[MACE-MPA-0 (machine-learned potential)] PtNi₂Te₃Se₂S [P1] (remark: doubtful: it includes the strain energy of another functional's geometry): energy of mixing ΔE_mix (reference states: PtNi₂Te₃Se₃ and PtNi₂Te₃S₃, both in space group R3) = 0.139 meV/atom